Within r2SCAN+rVV10, a single Ru adatom at a B step (with a triangular microfacet), with Al in every third site of its edge, of Ru(0001) (remark: this method missed its lab check on barriers; the program warned about an electronic state; functionals disagree on its spin; the slab's magnetism may be an artefact; the added element's arrangement is assumed) is found to have an activation energy for adatom hopping on the upper terrace of 0.631 eV, a hopping activation energy along the base of the step of 0.746 eV, a step-down diffusion barrier via the hopping mechanism, relative to the upper-edge site of 0.715 eV, an Ehrlich–Schwoebel barrier for hopping (step-descent saddle energy minus terrace saddle energy) of 0.393 eV, an E_ex for descent of the step (from the upper edge) of 0.241 eV and an additional step-edge barrier for exchange descent, taken as descent saddle energy minus terrace saddle energy of -0.081 eV.